Calculated properties

When the reaction O-H* + Hf(NEtMe)4 → O-Hf(NEtMe)3* + HNEtMe (first ligand exchange) on amorphous SiO2 with 4.1×10¹⁴ OH/cm² (1.45 nm² supercell) is calculated with ωB97M-V//r2SCAN+rVV10 (remark: r2SCAN+rVV10 missed its lab check on barriers; a barrierless path may exist; a lower path may exist; one patch of a glass that a learned potential made), the forward reaction barrier from the adsorbed state is 0.21 eV, the energy of the transition state above the separated reactants is -1.21 eV, the ΔE‡_rev (adsorbed products) is 1.30 eV and the overall activation energy, largest rise from any state to a later one, with desorption included is 0.46 eV.